Computed values

At the r2SCAN, against HSE06's band edges level, a palladium dopant on an aluminum site in ordered Ga0.875Al0.125P (F-43m, cubic) shows an E_C − E_D of 1.70 eV, an acceptor level above the VBM of 0.82 eV and a deepest defect level measured from the nearest band edge of 0.82 eV.
At the r2SCAN, against HSE06's band edges level, Ta on Si's site in tetragonal SiS2 (I-42d) shows an E_C − E_D of 2.16 eV, an acceptor level above the VBM of 3.44 eV and a deepest defect level measured from the nearest band edge of 2.05 eV.
At the r2SCAN, against HSE06's band edges level, a copper dopant on an indium site in strontium indium oxide (Pnma, orthorhombic) shows an E_C − E_D of 2.61 eV, an acceptor level above the VBM of 2.01 eV and a deepest defect level measured from the nearest band edge of 1.45 eV.
According to r2SCAN, against HSE06's band edges, phosphorus at an interstitial site in Hf2ON2 (P1, triclinic) has an E_C − E_D of 0.80 eV, an acceptor level above the VBM of 2.28 eV and a deepest defect level measured from the nearest band edge of 1.51 eV.
At the r2SCAN, against HSE06's band edges level, interstitial Nb in Li2TaNbO6 (R3) shows an E_C − E_D of 0.74 eV, an acceptor level above the VBM of 4.36 eV and a deepest defect level measured from the nearest band edge of 1.44 eV.
According to r2SCAN, against HSE06's band edges, a vanadium dopant on a tungsten site in tungsten dinitride (P6422, hexagonal) has an E_C − E_D of 1.12 eV, an acceptor level above the VBM of 0.46 eV and a deepest defect level measured from the nearest band edge of 0.46 eV.
At the r2SCAN, against HSE06's band edges level, N on O's site in Sr12Al14O33 (I-4) shows an E_C − E_D of 1.56 eV, a deepest defect level measured from the nearest band edge of 1.28 eV, an acceptor level above the VBM of 1.28 eV, a classical barrier for nonradiative carrier capture of 0.03 eV and an acceptor-related emission peak energy of 0.40 eV.
According to r2SCAN, against HSE06's band edges, an indium dopant on a strontium site in HfSr2O4 (P42/ncm, tetragonal) has an E_C − E_D of 2.15 eV, an acceptor level above the VBM of 3.27 eV, a deepest defect level measured from the nearest band edge of 2.15 eV, a defect emission peak energy of 1.73 eV and a classical barrier for nonradiative carrier capture of 0.50 eV.